{"formula": "Sr2AgSi", "sg": "#38", "xc": "MACE-MPA-0 (machine-learned potential)", "remark": "doubtful: it relaxed to a cell whose proportions differ from the given one's by over 8%", "softest optical mode frequency at q = 0 (negative if unstable) [cm^-1]": 72.70}
{"formula": "SrTiPt2Al", "sg": "#119", "xc": "r2SCAN", "softest optical mode frequency at q = 0 (negative if unstable) [cm^-1]": 103.6}
{"formula": "Cu2ZnSnS4", "sg": "#111", "case": "-1.2% isotropic strain within the (001) plane", "xc": "PET-OMAD-S (machine-learned potential)", "softest optical mode frequency at q = 0 (negative if unstable) [cm^-1]": 65.28}
{"formula": "BaCaAg2As2", "sg": "P-3m1", "case": "+1% biaxial strain in the (11-20) plane", "xc": "BEEF-vdW", "softest optical mode frequency at q = 0 (negative if unstable) [cm^-1]": 38.97}
{"formula": "CdHg4Zn3Te8", "sg": "#156", "xc": "r2SCAN", "softest optical mode frequency at q = 0 (negative if unstable) [cm^-1]": 13.39, "mean κ_lat (T = 300 K) [W/(m·K)]": 0.911, "phonon thermal conductivity κ_ph in the plane normal to c at room temperature [W/(m·K)]": 1.059, "c-axis κ_lat at room temperature [W/(m·K)]": 0.616, "directionally averaged lattice thermal conductivity at room temperature without isotope scattering [W/(m·K)]": 0.924}
{"formula": "CaRu2GeAs", "sg": "#107", "case": "+0.5% isotropic strain within the (100) plane", "xc": "PET-OMat-S (machine-learned potential)", "softest optical mode frequency at q = 0 (negative if unstable) [cm^-1]": 130.5}
{"formula": "L12 TiIr3", "sg": "#221", "case": "under 20 GPa", "xc": "LDA", "softest optical mode frequency at q = 0 (negative if unstable) [cm^-1]": 152.1}
{"formula": "NbSiSb", "sg": "#129", "xc": "HSE06", "softest optical mode frequency at q = 0 (negative if unstable) [cm^-1]": 113.7}
{"formula": "MgCdGe2As4", "sg": "#82", "xc": "HSE06", "softest optical mode frequency at q = 0 (negative if unstable) [cm^-1]": 60.21}
{"formula": "VNi6Bi", "sg": "#123", "xc": "r2SCAN", "softest optical mode frequency at q = 0 (negative if unstable) [cm^-1]": 59.46}
{"formula": "ZrFeRhGa", "sg": "#216", "case": "(001) plane strained biaxially by +1.5%, remaining dimensions unchanged", "xc": "HSEsol", "softest optical mode frequency at q = 0 (negative if unstable) [cm^-1]": 184.9}
{"formula": "SiC", "sg": "P-6m2", "xc": "r²SCAN+rVV10", "softest optical mode frequency at q = 0 (negative if unstable) [cm^-1]": 63.09, "mean κ_lat (T = 300 K) [W/(m·K)]": 91.91, "phonon thermal conductivity κ_ph in the plane normal to c at room temperature [W/(m·K)]": 135.2, "directionally averaged lattice thermal conductivity at room temperature without isotope scattering [W/(m·K)]": 94.28, "measured": "SiC (6H, P63mc): thermal conductivity 4.9 W/(cm K) (in the basal plane, 298 K); SiC (α, P63mc): thermal conductivity 500 W/(m K) (298 K)"}
{"formula": "AgSeF6", "sg": "Fm-3m", "case": "on the lattice of AgTeF6", "xc": "PBEsol", "softest optical mode frequency at q = 0 (negative if unstable) [cm^-1]": 72.84}
{"formula": "PbSn", "sg": "#166", "case": "under uniaxial strain of -2% in the [1-100] direction", "xc": "PBEsol", "softest optical mode frequency at q = 0 (negative if unstable) [cm^-1]": 18.55}
{"formula": "L12 Ni3Co", "sg": "Pm-3m", "case": "+0.8% biaxial strain in the (001) plane", "xc": "SOGGA", "softest optical mode frequency at q = 0 (negative if unstable) [cm^-1]": 208.9}
{"formula": "Th2NAsO", "sg": "#156", "case": "+1.5% isotropic strain within the (0001) plane", "xc": "PBEsol", "softest optical mode frequency at q = 0 (negative if unstable) [cm^-1]": 91.31}